First-principles data

CdO (space group Fm$\bar{3}$m), (110) slab, 5.1 Å thick layer by PBE → surface formation energy 1.21 J m-2; vs experiment: CdO (Fm-3m): mean surface energy = 0.5 J/m² (rough surface enthalpy from heat of dissolution of powder, heat of solution calorimetry)
WMo3Se8 (space group P-6m2), neutral Se vacancy (site 3 of 4), 36-atom cell by r2SCAN+D3(BJ) → theoretical widest gap in the density of states around E$_F$ 0.334 eV, theoretical energy of the lowest unoccupied state relative to the highest occupied state 0.334 eV
TaW$_2$N$_3$ (space group R32) by PBEsol → density of states N(E) averaged over approximately E$_F$ ± 0.4 eV 0.439 states/eV per atom, energy relative to the composition-weighted average of WN and TaN in their P$\bar{6}$m2 forms -6.276 meV atom⁻¹
TiVS$_2$Se$_2$, 2D slab by PBE → density of states N(E) averaged over approximately E$_F$ ± 0.4 eV 0.506 states/eV per atom, spin polarization near the Fermi level 22.86 %, maximum spin magnetic moment on a single atom 0.524 Bohr magnetons
TiTaSi$_2$ (space group P$\bar{6}$m2), neutral missing Ta atom (v$_{Ta}$), 36-site supercell by PBEsol → mean outward NN displacement Δr around the defect -0.096 Å, largest displacement of a host atom 0.148 Å
MnP-type PtSi, (100) slab, 5.6 Å thick layer by PBEsol → surface formation energy 1.74 J m-2
rutile-type IrO$_2$, (110) slab, 6.4 Å thick layer by PBE → surface formation energy 1.41 J m-2
Cs$_2$LiVO$_4$ (space group Cmc2$_1$) by r2SCAN+rVV10 (remark: doubtful) → electron effective mass 4.02 m₀
MoTaTe$_4$ (space group P$\bar{6}$m2), neutral interstitial Te (Te$_{i}$), 24-atom cell, μ$_i$ = μ$_i$(pure element) by r2SCAN+rVV10 (remark: doubtful: it includes the strain energy of another functional's geometry) → E$_f$ 3.11 eV
InGaN2 (space group P3m1), (11-20) surface, 10.1 Å film by r2SCAN+D4 → EA 4.49 eV
SrCu$_2$O$_3$ (space group Cmmm), N atom occupying an O lattice site (N$_{O}$) (3-fold site), 8.33% N-doped by PBEsol → density of states N(E) averaged over approximately E$_F$ ± 0.4 eV 0.342 states/eV per atom
Hf$_4$N$_3$ (space group R3m), Zr atom occupying a Hf lattice site (Zr$_{Hf}$) (site 2 of 4), 25% Zr-doped by PBE → length of lattice vector a 3.203 Å, average nearest-neighbor distance at the 3-coordinate dopant site 2.260 Å, ΔV/V (per-atom volumes) 1.049 %
GaAlSb$_2$ (space group R3m), (11$\bar{2}$0) slab, 4.3 Å thick layer by LDA → surface formation energy 0.58 J m-2
Mo2SeTe3 (space group P3m1), neutral Te vacancy (site 3 of 3), 24-atom cell, from the pure elements by MACE-MPA-0 (machine-learned potential) (remark: doubtful: it includes the strain energy of another functional's geometry) → E$_f$ 2.10 eV
Sr$_2$HfTiO$_6$ (space group Fm$\bar{3}$m) by PBE → ρ 6.232 g/cc, average nearest-neighbor distance 2.160 Å, length of lattice vector a 8.094 Å, average bond length from Ti to its 6 closest atoms 1.971 Å, average bond length from Hf to its 6 closest atoms 2.076 Å
Ag$_3$Au$_5$ (space group I4/mmm), neutral missing Au atom (v$_{Au}$) (next to 4 Ag and 8 Au), 32-atom simulation cell, Au-rich chemical potentials by optB88-vdW (remark: doubtful: it includes the strain energy of another functional's geometry) → E$_f$ 0.73 eV
Ga3AlIn2N6 (space group P31m), (10-10) surface, 14.8 Å film by PBEsol → theoretical band-gap energy 1.24 eV
HfSiO$_4$ (space group Cmmm), (010) slab, 13.0 Å thick layer by SevenNet-0 (machine-learned potential) → surface formation energy 1.10 J m-2
CsRb3O4 (space group C2) by PBEsol → average high-frequency dielectric constant 2.916, long-wavelength index of refraction (isotropic average) 1.708
Mg$_3$GaAlO$_6$ (space group R3m), Cl atom occupying an O lattice site (Cl$_{O}$) (site 4 of 6), 1 out of 24 by PBE → length of lattice vector a 3.285 Å, c 41.14 Å, average nearest-neighbor distance at the 3-coordinate dopant site 2.215 Å, ΔV/V (per-atom volumes) 4.298 %
Ga2PSb (space group R3m), neutral Li interstitial, 32-atom cell, from the pure elements by PBE (remark: doubtful) → E$_f$ -0.05 eV
γ-GaSe (space group R3m) by LDA → electron effective mass 0.10 m₀; vs experiment: GaSe (hexagonal, P63/mmc): electron mass = 0.5 m_e (in the basal plane)
rutile (TiO$_2$), (001) slab, 4.4 Å thick layer by HSE06 → theoretical band-gap energy 2.99 eV; vs experiment: bulk TiO2 (rutile, P42/mnm): band gap = 3.0 eV (direct)
Cs$_2$SnBrI$_5$ (space group I4mm), Sb atom occupying a Sn lattice site (Sb$_{Sn}$), 1 out of 4 by r2SCAN → length of lattice vector a 8.307 Å, c 11.68 Å, average nearest-neighbor distance at the 6-coordinate dopant site 2.894 Å, ΔV/V (per-atom volumes) -0.180 %
beta-Sn3N4 (space group P63/m) by PET-MAD-S 1.6 (machine-learned potential) → formation energy 0.20 eV atom⁻¹
chalcopyrite CdGeAs$_2$, (110) slab, 8.6 Å thick layer by PBE → EA 4.37 eV
TiIn3O6 (space group R3) by revPBE (remark: doubtful: it includes the strain energy of another functional's geometry) → energy relative to the composition-weighted average of In$_2$O$_3$ and Ti$_2$O$_3$ in their R$\bar{3}$c forms 26.40 meV atom⁻¹
MnFeCoSi (space group F$\bar{4}$3m), neutral missing Mn atom (v$_{Mn}$), 32-site supercell by revPBE → density of states N(E) averaged over approximately E$_F$ ± 0.4 eV 0.759 states/eV per atom, spin polarization near the Fermi level 29.39 %, total magnetization of the cell 31.08 Bohr magnetons, maximum spin magnetic moment on a single atom 2.588 Bohr magnetons
CoNiGeSi (space group P2$_1$/m), (001) slab, 5.9 Å thick layer by r2SCAN → surface formation energy 1.72 J m-2
PtCoO$_2$ (space group R$\bar{3}$m), (11$\bar{2}$0) slab, 4.3 Å thick layer by MACE-MPA-0 (machine-learned potential) → surface formation energy 1.02 J m-2
BTaO$_4$ (space group I4$_1$/amd), (110) slab, 13.2 Å thick layer by PBEsol → surface formation energy 1.69 J m-2
CdMnBrCl3, sheet by PBE → maximum spin magnetic moment on a single atom 4.333 Bohr magnetons